Computed values

| formula | symmetry | case | theory | remark | substitution energy [eV] |
|---|---|---|---|---|---|
| HfZrTi4N6 | P3m1, no. 156 | fluorine substitutional on nitrogen (site 2 of 6), 1 in 24 | TM | doubtful: it includes the strain energy of another functional's geometry | 0.5 |
| BaH2TeO2F4 | Pmn21, no. 31 | aluminum substitutional on tellurium, 1 in 4 | hybrid DFT (HSE06) | - | -3.9 |